Computed values

Formula, Space group, Method, Hydrostatic bulk modulus [GPa]
CaRh3C, "Pm-3m, no. 221", r2SCAN meta-GGA, 186
Hg2P3Br, "Pbcn, no. 60", r2SCAN meta-GGA, 49.5
Ca2La2MgTi3O12, P1, r2SCAN meta-GGA, 158
C16H6O10Ti2, I4122, r2SCAN+rVV10, 38.3
Pd6PtAg, "Fm-3m, no. 225", r2SCAN meta-GGA, 174
Cu2HgGeSe2S2, "C2, no. 5", r2SCAN meta-GGA, 69.3
CoRuAl2, "P4/mmm, no. 123", r2SCAN meta-GGA, 180
Cu3O2(SeO4), "Cmc2_1, no. 36", r2SCAN meta-GGA, 61.9
Y4Mg5In, "C2/m, no. 12", r2SCAN meta-GGA, 45.9
La2AgCuO2Te2, "P-4m2, no. 115", r2SCAN meta-GGA, 67.4
La2VN2, "C2/m, no. 12", r2SCAN meta-GGA, 80.5
KTi3Si2O(PO4)6, "P-31c, no. 163", r2SCAN+U, 51.1
CaCu2F8, "I422, no. 97", r2SCAN meta-GGA, 38.6
Ru3IrGa4, "Pmmm, no. 47", r2SCAN meta-GGA, 231
Pr5Sn3, P63/mcm, r2SCAN meta-GGA, 54.1
V3Zn, Cmmm, r2SCAN meta-GGA, 117